DFT results

We ran HSE06 on P21/c monoclinic Hf0.5Zr0.5O2 with 12.5% Y and 6.25% Ce cation-site substitution and 3.12% compensating O-site vacancies (fully relaxed, single Hf13Zr13Y4Ce2O62 SQS) (remark: the monoclinic phase is strongly distorted) and found that its one third of the trace of the static dielectric tensor at fixed strain is 18.6, its lowest principal low-frequency permittivity at constant strain, electronic plus ionic is 17.0, its intermediate principal value of the clamped static dielectric tensor is 18.4 and its maximum principal static dielectric constant, strain-clamped is 20.4.